DFT results

Within SCAN, CrSnGe in I4mm, #107 is found to have an energy of mixing from CrSn2 and CrGe2 in the I4/mmm structure of 16.87 meV/atom.